Computed values

With r2SCAN ΔSCF, we obtain for the nearest metal to an H on metal at interstitial H (charge -1) in low-density amorphous InGaZnO4 (5.24 g/cm³) (remark: not checked against measurements; a learned potential made the glass; without the cell's charged background, about 0.2 eV higher per unit of positive charge; some sites aren't minima in HSE06; some sites include a lasting rearrangement of the glass; most sites probably have a lower form) a site-averaged Zn 2p CLS (12 Zn sites, site BE minus mean Zn BE in the defect-free film) of -0.12 eV, a minimum Zn 2p core-level binding-energy shift over 12 Zn sites (relative to the Zn mean in the defect-free film) of -0.54 eV and a Zn 2p core-level binding energy shift relative to the Zn average in the defect-free film (maximum over 12 sites where the atom is Zn) of 0.39 eV.